DFT results

With r2SCAN ΔSCF, we obtain for an O atom (neighbours Ga at 1.82 Å (which has 4 O), In at 2.05 Å (4 O), Zn at 2.17 Å (4 O); 3.08 Å from the defect) at an O vacancy holding one H (charge +1; as H on metal; the missing O was bonded to 2 In and 1 Ga; nearest metals Ga at 1.7 Å, In at 2.1 Å, Zn at 3.3 Å, In at 3.4 Å and In at 3.6 Å) in amorphous InGaZnO4 of low density (4.75 g/cm³) (remark: not checked against measurements; a learned potential made the glass; includes a lasting rearrangement of the glass; without the cell's charged background, about 0.2 eV higher per unit of positive charge) an O 1s chemical shift in binding energy, referenced to the average of all O sites in the defect-free film of -0.14 eV.